SrLaMnSbO6 [Pc] was studied in Boltzmann equation in r²SCAN (remark: without scattering by spins), where its κph anisotropy ratio (max/min, 300 K, r2SCAN-BTE) equals 1.29, its lattice thermal conductivity along the least conductive direction at room temperature (BTE, r2SCAN) equals 2.87 W m-1 K-1 and its directionally averaged lattice contribution to the thermal conductivity at room temperature (DFT, r2SCAN) equals 3.3 W m-1 K-1.
Within r²SCAN, Ca3Ga2Ge4O14 [C2, No. 5] is found to have a lattice contribution to the thermal conductivity at room temperature, maximized over direction (Boltzmann equation, r2SCAN functional) of 1.59 W m-1 K-1.
CdPb3Se4 [R-3m, No. 166] was studied in strained cells' stresses (r²SCAN+rVV10), where its longitudinal modulus used as AMSET input equals 92 GPa.
GeO4Sn [P2_1/c, No. 14] was studied in HSE, where its ΔHf equals -1.7 eV/atom.